DFT results

We ran r2SCAN meta-GGA on spinel Li2MoO4 (remark: doubtful) and found that its hole effective mass (harmonic mean over directions) is 1.897 m₀.
When Al8As7Sb (space group R3) is calculated with r2SCAN meta-GGA, the hole effective mass (harmonic mean over directions) is 0.179 m₀ and the median energy of optical transitions is 3.914 eV.
When rhombohedral MgZn3STe3 (space group R3m) is calculated with DFT (PBEsol), the hole effective mass (harmonic mean over directions) is 0.250 m₀, the shear modulus (VRH average) is 19.27 GPa, the isotropic Young's modulus in the Voigt–Reuss–Hill (VRH) scheme is 51.18 GPa, the stiffness matrix element C11 is 78.84 GPa and the stiffness matrix element C12 is 34.32 GPa.
When monoclinic C4H5F2NO2 (space group P21/c) (at 1.5 GPa) is calculated with r2SCAN meta-GGA (remark: doubtful), the hole effective mass (harmonic mean over directions) is 7.305 m₀.
We ran r²SCAN+D3(BJ) on monoclinic C7H4Br2O (space group P21/m) and found that its hole effective mass (harmonic mean over directions) is 1.271 m₀.
We ran DFT (PBEsol) on tetragonal tungsten bronze K2LaNb5O15 (space group P4/mbm) (-3.6% biaxial strain in the (001) plane, other dimensions held) and found that its hole effective mass (harmonic mean over directions) is 2.457 m₀, its strain energy is 42.85 meV per atom and its mean in-plane stress (negative in compression) is -14.88 GPa.
When PbB2O3F2 (space group P31m) is calculated with rev-vdW-DF2 (remark: doubtful), the hole effective mass (harmonic mean over directions) is 1.750 m₀.
We ran r2SCAN meta-GGA on monoclinic YCuTe2 (space group C2/m) and found that its hole effective mass (harmonic mean over directions) is 0.320 m₀, its shear modulus (VRH average) is 20.93 GPa, its isotropic Young's modulus in the Voigt–Reuss–Hill (VRH) scheme is 54.14 GPa, its Voigt-Reuss-Hill Poisson ratio ν_VRH is 0.294 and its longitudinal acoustic velocity (polycrystalline average) is 3.437 km s⁻¹.
We ran WC on cubic SnC2N4 (space group Pn-3m) (remark: doubtful) and found that its hole effective mass (harmonic mean over directions) is 1.652 m₀.
We ran TASK on tetragonal ordered Sn0.125Ge0.125Si0.75 (space group I-4) (+2.4% biaxial strain in the (100) plane, other dimensions held) and found that its hole effective mass (harmonic mean over directions) is 0.171 m₀.
We ran rVV10 on monoclinic C2H10N2OSe3W (space group P21/c) (on the lattice of C2H10N2OS3W) (remark: doubtful) and found that its hole effective mass (harmonic mean over directions) is 2.303 m₀.
We ran r2SCAN meta-GGA on Mg2RuH6 (space group Fm-3m) (+1% uniaxial strain along [111]) (remark: doubtful: two programs disagree under PBEsol) and found that its hole effective mass (harmonic mean over directions) is 6.965 m₀.
We ran BEEF-vdW on rhombohedral Ba2LaTaO6 (space group R-3) and found that its hole effective mass (harmonic mean over directions) is 2.395 m₀.
We ran rVV10 on orthorhombic C6H2Cl2N2O (space group P212121) (on the lattice of C6H2Br2N2O) (remark: doubtful) and found that its hole effective mass (harmonic mean over directions) is 8.904 m₀.
When cubic TlBr (space group Pm-3m) is calculated with DFT-LDA, the hole effective mass (harmonic mean over directions) is 0.260 m₀. When it is measured, the hole mass is 0.7 m_e (cubic, polaron).
We ran SOGGA on trigonal Pb4Zn2S3Te3 (space group P3m1) (at 3 GPa) (remark: doubtful) and found that its hole effective mass (harmonic mean over directions) is 0.323 m₀.